{"compound": "hBN with C on B(0,0) B(1,0) B(1,1) N(0,-1) N(0,0) N(1,1) and O on N(2,1) and Be on B(1,-1) at (−1, +2)% strain", "method": "PBE", "E_ZPL [eV]": 2.250, "S (Huang-Rhys factor)": 0.858, "excited-to-ground-state difference in static dipole moment (Δμ) [D]": 4.08, "ground-state-to-triplet energy gap [eV]": 2.10}